DFT results

The reaction O-Mn(iPr-amd)* + H2O → O-Mn(OH)* + HiPr-amd (co-reactant's ligand exchange; following O-H* + Mn(iPr-amd)2 → O-Mn(iPr-amd)* + HiPr-amd; the grafted Mn is bonded to one O and one OH of the surface; iPr-amd = N,N'-diisopropylacetamidinato) on α-cristobalite SiO2(101) with 4.9 Q3 silanols (single Si-OH) per nm² (surface supercell of 1.63 nm²) was studied in r2SCAN+rVV10 (remark: the saddle may be that of another motion), where its TS distance between the H and N atoms that become bonded equals 2.72 Å, its TS distance between the Mn and O atoms that become bonded equals 2.36 Å, its transition-state interatomic distance of the O–H bond broken in the reaction equals 0.96 Å, its TS bond length of the shorter of the two Mn–N bonds that are cleaved equals 2.09 Å, its transition-state interatomic distance of the Mn–N bond broken in the reaction, larger of two values equals 2.15 Å and its lower bound on the size of the imaginary frequency along the reaction coordinate at the TS equals 128 1/cm.
Within r2SCAN+rVV10, the reaction N-H* + SiH3(NEt2) → N-SiH3* + HNEt2 (first ligand exchange) on β-Si3N4(0001) with 6.0 NH2 and 6.0 NH per nm² (1.50 nm² cell) is found to have a saddle-point distance R(H···N) of the bond formed in the reaction of 1.25 Å, a saddle-point distance R(Si···N) of the bond formed in the reaction of 2.03 Å, a saddle-point distance R(N···H) of the bond broken in the reaction of 1.35 Å, a saddle-point distance R(Si···N) of the bond broken in the reaction of 1.91 Å and a lower limit for the imaginary reaction-coordinate frequency of the activated complex of 1224 1/cm.